- gallium monoarsenide, B–H defect pair (B_Ga–Hᵢ), charge 0, spin 1/2, about C3v symmetry, nucleus: Ga with 4 As at 2.45 to 2.46 Å, 10.49 Å from the atom with the most spin, mean of 3 alike: HSE spin-up minus spin-down electron count in the atom's Voronoi cell 0.002 electrons, l = 1 component of the spin population in the atom's PAW sphere 0.001 electrons
- alpha-aluminum(III) oxide, Mn-on-Al substitution (Mn_Al), charge 0, spin 2, about C1 symmetry, nucleus: O with 3 Al at 1.87 to 2.00 Å and 1 Mn at 1.88 Å, 1.88 Å from the atom with the most spin: r2SCAN on HSE06 geometries spin-up minus spin-down electron count in the atom's Voronoi cell 0.019 electrons
- orthorhombic hafnium(IV) oxide in Pca2₁, #29, Al–Ti defect pair (Al_Hf–Ti_Hf), charge 0, spin 1/2, about C1 symmetry, nucleus: Hf with 7 O at 2.05 to 2.29 Å, 3.57 Å from the atom with the most spin: HSE (remark: a lower, rearranged state exists; the electron may be partly the host's own) spin-up minus spin-down electron count in the atom's Voronoi cell 0.000 electrons
- zinc-blende SiGe in F-43m, S on Si's site, an ordered alloy, charge +1, spin 1/2, about Td symmetry, nucleus: Ge with 3 Si at 2.39 Å and 1 S at 2.51 Å, with the most spin, mean of 4 alike: HSE spin-up minus spin-down electron count in the atom's Voronoi cell 0.121 electrons, s-orbital spin population in the atom's PAW sphere 0.006 electrons, l = 1 component of the spin population in the atom's PAW sphere 0.057 electrons
- wurtzite GaN in P63mc, Mn on Ga's site next to interstitial Li, charge 0, spin 5/2, about Cs symmetry, nucleus: Ga with 4 N at 1.91 to 1.97 Å, 3.04 Å from the atom with the most spin: HSE spin-up minus spin-down electron count in the atom's Voronoi cell 0.008 electrons, s-orbital spin population in the atom's PAW sphere 0.002 electrons, l = 1 component of the spin population in the atom's PAW sphere 0.002 electrons, d-orbital spin population in the atom's PAW sphere 0.003 electrons
- zinc-blende boron nitride, Mn-on-B substitution (Mn_B), charge +1, spin 1/2, about D2d symmetry, nucleus: Mn with 4 N at 1.75 Å, part of the defect and with the most spin: PBEsol on HSE06 geometries (remark: not a gapped ground state in this method) spin-up minus spin-down electron count in the atom's Voronoi cell 0.934 electrons
- hexagonal La2O3 in P-3m1, Bi on La's site, charge +1, spin 1/2, about C3v symmetry, nucleus: Bi with 4 O at 2.13 to 2.14 Å, part of the defect, 2.13 Å from the atom with the most spin: r2SCAN on HSE06 geometries (remark: this charge is never the stable one) spin-up minus spin-down electron count in the atom's Voronoi cell 0.178 electrons
- cubic carbon in Fd3̄m, #227, Mg–O defect pair (Mg_C–O_C), charge -1, spin 1/2, about Cs symmetry, nucleus: C with 4 C at 1.48 to 1.55 Å, 1.48 Å from the atom with the most spin, mean of 2 alike: r2SCAN on HSE06 geometries spin-up minus spin-down electron count in the atom's Voronoi cell -0.005 electrons
- bixbyite In2O3 in Ia-3, Hf on In's site next to interstitial F, charge +1, spin 1/2, on the In site with 6 O at a mean 2.19 Å, about C1 symmetry, nucleus: Hf with 1 F at 2.07 Å and 6 O at 2.07 to 2.17 Å, part of the defect, 2.12 Å from the atom with the most spin: DD-PBE0 on HSE06 geometries (remark: a lower, rearranged state exists) spin-up minus spin-down electron count in the atom's Voronoi cell -0.011 electrons
- β-Ga2O3 in C2/m, C on O's site next to interstitial Li, charge 0, spin 1/2, on the O site with 4 Ga at a mean 2.01 Å, about C1 symmetry, nucleus: Ga with 3 O at 1.82 to 1.94 Å, 1 C at 1.92 Å and 1 Li at 2.33 Å, 1.92 Å from the atom with the most spin: HSE (remark: this charge is never the stable one) spin-up minus spin-down electron count in the atom's Voronoi cell 0.006 electrons, s-orbital spin population in the atom's PAW sphere -0.007 electrons, l = 1 component of the spin population in the atom's PAW sphere -0.005 electrons, d-orbital spin population in the atom's PAW sphere 0.011 electrons
- hafnium zirconate in Pc, #7, Ag-on-Hf substitution (Ag_Hf), polar orthorhombic phase, Hf and Zr in alternate (001) planes, charge 0, spin 1/2, about C1 symmetry, nucleus: Hf with 7 O at 2.09 to 2.25 Å, 3.79 Å from the atom with the most spin: HSE spin-up minus spin-down electron count in the atom's Voronoi cell 0.001 electrons, d-orbital spin population in the atom's PAW sphere 0.001 electrons
- elemental silicon, Au on a lattice site complexed with a vanadium interstitial, charge 0, spin 1, about C3v symmetry, nucleus: Si with 4 Si at 2.33 to 2.36 Å, 4.79 Å from the atom with the most spin, mean of 3 alike: HSE spin-up minus spin-down electron count in the atom's Voronoi cell 0.005 electrons, s-orbital spin population in the atom's PAW sphere 0.003 electrons, l = 1 component of the spin population in the atom's PAW sphere -0.002 electrons, d-orbital spin population in the atom's PAW sphere 0.001 electrons
- 4H-SiC in P63mc, Cl on C's site next to interstitial F, 4H polytype, charge +1, spin 1/2, on the hexagonal site of C, about C1 symmetry, nucleus: Si with 4 C at 1.87 to 1.90 Å, 3.15 Å from the atom with the most spin: PBEsol on HSE06 geometries spin-up minus spin-down electron count in the atom's Voronoi cell 0.014 electrons
- aluminium nitride, Ge–vacancy defect pair (Ge_Al–V_Al), charge -1, spin 1/2, about Cs symmetry, nucleus: N with 3 Al at 1.79 to 1.80 Å, 3.4 Å from the atom with the most spin, mean of 2 alike: r2SCAN on HSE06 geometries spin-up minus spin-down electron count in the atom's Voronoi cell 0.065 electrons
- tetragonal strontium titanium trioxide, Mn-on-Ti substitution (Mn_Ti), charge 0, spin 3/2, about C1 symmetry, nucleus: Mn with 6 O at 1.86 to 1.96 Å, part of the defect and with the most spin: PBEsol on HSE06 geometries (remark: some of the distortion may be the host's own; its structure isn't quite that of the measured centre) spin-up minus spin-down electron count in the atom's Voronoi cell 2.583 electrons
- sinoite (disilicon dinitride oxide), F–P defect pair (F_O–P_Si), charge -1, spin 1/2, about C1 symmetry, nucleus: F with 1 Si at 1.59 Å, part of the defect, 3.33 Å from the atom with the most spin: HSE (remark: this charge is never the stable one) spin-up minus spin-down electron count in the atom's Voronoi cell 0.000 electrons
- rutile GeO2 in P42/mnm, As on Ge's site, charge 0, spin 1/2, about D2h symmetry, nucleus: Ge with 6 O at 1.87 to 1.92 Å, 2.9 Å from the atom with the most spin, mean of 2 alike: DD-PBE0 on HSE06 geometries (remark: this charge is never the stable one) spin-up minus spin-down electron count in the atom's Voronoi cell 0.006 electrons
- tetragonal hafnium(IV) silicate in I4₁/amd, #141, La–H defect pair (La_Hf–Hᵢ), charge +2, spin 1, about C1 symmetry, nucleus: Si with 4 O at 1.60 to 1.65 Å, 1.65 Å from the atom with the most spin: HSE (remark: the defect's images may have set the spin's place) spin-up minus spin-down electron count in the atom's Voronoi cell -0.008 electrons, s-orbital spin population in the atom's PAW sphere -0.003 electrons, l = 1 component of the spin population in the atom's PAW sphere -0.007 electrons, d-orbital spin population in the atom's PAW sphere 0.001 electrons
- beta-trisilicon tetranitride, C–Ti defect pair (C_Si–Ti_Si), charge -3, spin 1/2, about C1 symmetry, nucleus: Si with 4 N at 1.67 to 1.76 Å, 3.32 Å from the atom with the most spin: PBEsol on HSE06 geometries spin-up minus spin-down electron count in the atom's Voronoi cell 0.007 electrons
- diamond-cubic Ge in Fd-3m, Hg on Ge's site, at the measured lattice, charge 0, spin 1, about C3v symmetry, nucleus: Ge with 4 Ge at 2.44 to 2.45 Å, 6.24 Å from the atom with the most spin, mean of 3 alike: DD-PBE0 on HSE06 geometries (remark: the ground state is unsure; probably depends on the cell's size; sensitive to the k-mesh) spin-up minus spin-down electron count in the atom's Voronoi cell 0.020 electrons
- alpha-quartz SiO2 in P3221, C on O's site next to Zr on Si's site, charge +1, spin 1/2, about C1 symmetry, nucleus: Si with 3 O at 1.60 to 1.72 Å and 1 C at 1.82 Å, 1.82 Å from the atom with the most spin: PBEsol on HSE06 geometries (remark: a lower, rearranged state exists) spin-up minus spin-down electron count in the atom's Voronoi cell 0.039 electrons
- tetragonal rutile tin(IV) oxide, F–In defect pair (F_O–In_Sn), charge +1, spin 1/2, about Cs symmetry, nucleus: Sn with 6 O at 2.04 to 2.09 Å, 4.79 Å from the atom with the most spin, mean of 2 alike: DD-PBE0 on HSE06 geometries spin-up minus spin-down electron count in the atom's Voronoi cell 0.000 electrons
- cubic yttrium sesquioxide, Bi-on-Y substitution (Bi_Y), charge -3, spin 1/2, on the Y site with 6 O at a mean 2.28 Å, about C1 symmetry, nucleus: Bi with 2 O at 2.36 to 2.41 Å, part of the defect and with the most spin: r2SCAN on HSE06 geometries (remark: this charge is never the stable one) spin-up minus spin-down electron count in the atom's Voronoi cell 0.483 electrons